Calculated properties

Mn2Fe (C2/c) | r2SCAN+rVV10 | DOS within ~0.2 eV of EF: 1.022 states/eV per atom
Rh4Ni (No. 166), (10-11) surface, d_slab = 9.2 Å | WC | DOS within ~0.2 eV of EF: 1.663 states/eV per atom | spin polarization near EF: -10.03 % | maximum spin magnetic moment on a single atom: 0.597 Bohr magnetons
Y2IrSi2 (No. 127) | HISS+SOC | DOS within ~0.2 eV of EF: 0.393 states/eV per atom
Hf2ZrC2N (No. 156) | MS-B86bl | DOS within ~0.2 eV of EF: 0.160 states/eV per atom
UCuPO (P4/nmm), (100) surface, 5.6 Å film | DFT (PBEsol) | DOS within ~0.2 eV of EF: 1.337 states/eV per atom | spin polarization near EF: 80.23 % | maximum spin magnetic moment on a single atom: 1.504 Bohr magnetons
Ba3O (No. 67), (110) surface, d_slab = 6.0 Å | PBEsol+D3(BJ) | DOS within ~0.2 eV of EF: 1.330 states/eV per atom
RhPdAs (No. 189), (10-10) surface, d_slab = 11.1 Å | r2SCAN+D3(BJ) | DOS within ~0.2 eV of EF: 0.377 states/eV per atom
CaAu2GaAl, (100) film, about 8 Å thick, with In for the outermost Al | HSEsol+SOC | DOS within ~0.2 eV of EF: 0.432 states/eV per atom
CaPd4In2, slab cut parallel to the (100) plane, roughly 8 angstroms thick, using the ordered phase's crystallographic axes, outermost indium atoms replaced by thallium | EV93 (remark: doubtful) | DOS within ~0.2 eV of EF: 0.458 states/eV per atom
Au6AgIn3 (P21/m), (010) surface, 4.6 Å film | TM | DOS within ~0.2 eV of EF: 0.344 states/eV per atom
Ti2MoAu (No. 123), (110) surface, d_slab = 4.5 Å | HSE06 hybrid DFT | DOS within ~0.2 eV of EF: 0.554 states/eV per atom
RuRh8, slab cut parallel to the (100) plane, ≈8-Å-thick layer, film plane {110} in the underlying cubic frame | HSE06 hybrid DFT | DOS within ~0.2 eV of EF: 0.762 states/eV per atom
Co2Cu5 (No. 12), (001) surface, d_slab = 7.6 Å | HSE12s (remark: doubtful: the cells may be in different spin or electronic states, so their differences needn't come from the stated change) | DOS within ~0.2 eV of EF: 0.253 states/eV per atom | spin polarization near EF: -7.15 % | maximum spin magnetic moment on a single atom: 2.471 Bohr magnetons
FeIn2S4 (No. 121) | DFT-LDA | DOS within ~0.2 eV of EF: 0.392 states/eV per atom | spin polarization near EF: -99.77 % | maximum spin magnetic moment on a single atom: 3.039 Bohr magnetons
BaCuSn (No. 12), (110) surface, d_slab = 8.3 Å | DFT-LDA | DOS within ~0.2 eV of EF: 0.803 states/eV per atom
Mg2Zr2Ti (I4/mmm), (110) surface, 4.3 Å film | DFT (PBEsol) | DOS within ~0.2 eV of EF: 1.238 states/eV per atom
V5Cr4Ni (No. 123), (101) surface, d_slab = 11.3 Å | DFT (PBEsol) | DOS within ~0.2 eV of EF: 1.105 states/eV per atom
YAu2Ga2 (No. 129), (100) surface, d_slab = 10.6 Å | optB86b-vdW | DOS within ~0.2 eV of EF: 0.533 states/eV per atom
Ag3Cu (No. 123), (110) surface, d_slab = 6.0 Å | HSE06 hybrid DFT (remark: doubtful) | DOS within ~0.2 eV of EF: 0.352 states/eV per atom
Ir4Pt5 (I4/mmm), (100) surface, 16.5 Å film | HSE06 hybrid DFT | DOS within ~0.2 eV of EF: 0.984 states/eV per atom
SrAu2In (P63/mmc), (10-10) surface, 8.3 Å film | r2SCAN+SOC | DOS within ~0.2 eV of EF: 0.632 states/eV per atom
HfZr2Se2Te4 (No. 8) | rVV10 | DOS within ~0.2 eV of EF: 0.244 states/eV per atom | G_Hill: 18.79 GPa | Hill Young's modulus EH: 46.42 GPa | isotropic Poisson ratio (VRH): 0.235
D019 WIr3, (10-10) surface, d_slab = 4.8 Å | DFT (PBEsol) (remark: doubtful) | DOS within ~0.2 eV of EF: 1.056 states/eV per atom
CaPd4P2 (No. 136), (001) surface, d_slab = 5.5 Å | r2SCAN+D3(BJ) (remark: doubtful) | DOS within ~0.2 eV of EF: 0.728 states/eV per atom
Co6Cu (No. 12), (001) surface, d_slab = 7.3 Å | r2SCAN meta-GGA | DOS within ~0.2 eV of EF: 0.843 states/eV per atom | spin polarization near EF: -63.87 % | maximum spin magnetic moment on a single atom: 2.074 Bohr magnetons
Pt3PdNi4 (P4mm), (110) surface, 5.7 Å film | DFT (PBEsol) (remark: doubtful) | DOS within ~0.2 eV of EF: 1.664 states/eV per atom
YRu2Ge2 (I4/mmm), (100) surface, 6.3 Å film | DFT (PBEsol) | DOS within ~0.2 eV of EF: 0.727 states/eV per atom
Sn3AsTe2 (I4/mmm), (110) surface, 6.1 Å film | DFT (PBEsol) (remark: doubtful) | DOS within ~0.2 eV of EF: 0.448 states/eV per atom
ScHfP2 (No. 166) | r2SCAN meta-GGA | DOS within ~0.2 eV of EF: 0.338 states/eV per atom | average vF: 7.113 10⁵ m/s
Fe3B (No. 62), (010) surface, d_slab = 9.8 Å | HSE12s | DOS within ~0.2 eV of EF: 0.214 states/eV per atom | spin polarization near EF: 18.09 % | maximum spin magnetic moment on a single atom: 3.165 Bohr magnetons
Mg5Cu (P-62m), (10-10) surface, 9.2 Å film | DFT (PBEsol) | DOS within ~0.2 eV of EF: 0.459 states/eV per atom
Nb2MoGe6 (No. 21), (001) surface, d_slab = 20.1 Å | r2SCAN meta-GGA | DOS within ~0.2 eV of EF: 0.499 states/eV per atom